Within DFT-r2SCAN, Li₃Ge₃P₇ [P2₁/m] is found to have an average net Bader charge per Li atom of 0.88 e, an average net Bader charge per Ge atom of 0.74 e and an average net Bader charge per P atom of -0.70 e.
LaZnSn [P-6m2] was studied in DFT-r2SCAN, where its average net Bader charge per La atom equals 1.47 e, its average net Bader charge per Zn atom equals -0.48 e and its average net Bader charge per Sn atom equals -0.99 e.
KAg₂MnCl₈ [P-1] was studied in r²SCAN+U+rVV10, where its average net Bader charge per K atom equals 0.88 e, its average net Bader charge per Ag atom equals 0.82 e, its average net Bader charge per Mn atom equals 1.60 e and its average net Bader charge per Cl atom equals -0.52 e.
Within r²SCAN+rVV10, GeH₂I₂ [C2/m] is found to have an average net Bader charge per Ge atom of 0.75 e, an average net Bader charge per H atom of -0.01 e and an average net Bader charge per I atom of -0.37 e.
Within DFT-r2SCAN, TaCoGa₂ [P4/mmm] is found to have an average net Bader charge per Ta atom of 0.54 e, an average net Bader charge per Co atom of -0.36 e and an average net Bader charge per Ga atom of -0.09 e.
Within DFT-r2SCAN, ScRu₂RhC [P4/mmm] is found to have an average net Bader charge per Sc atom of 1.64 e, an average net Bader charge per Ru atom of -0.17 e, an average net Bader charge per Rh atom of -0.33 e and an average net Bader charge per C atom of -0.96 e.
La₃Sn₇ [Cmmm] was studied in DFT-r2SCAN, where its average net Bader charge per La atom equals 1.35 e and its average net Bader charge per Sn atom equals -0.58 e.
Within DFT-r2SCAN, Li₃LaU₂Se₆ [C2/m] is found to have an average net Bader charge per Li atom of 0.91 e, an average net Bader charge per La atom of 1.79 e, an average net Bader charge per U atom of 1.83 e and an average net Bader charge per Se atom of -1.36 e.